Calculated properties

Calculations on C₂₈H₂₀Cl₆N₄ (P1̄) with r2SCAN+rVV10 shifted to the HSE06 gap yield a calculated absorption onset relative to the band gap of 0.01 eV, an absorption threshold for vertical transitions at α = 10 μm⁻¹ of 2.31 eV, a direct absorption coefficient at 589 nm of 0.00 per μm and an ideal solar cell efficiency for a 0.5 μm thick absorber with direct absorption only of 16.2 %.